First-principles data

According to rev-vdW-DF2, the reaction Ir(C2H4)(Cp)* → Ir(Cp)* + C2H4* on Ir(211) (remark: this method puts whole depositions too far uphill) has a reaction energy (each species adsorbed separately) of -0.91 eV.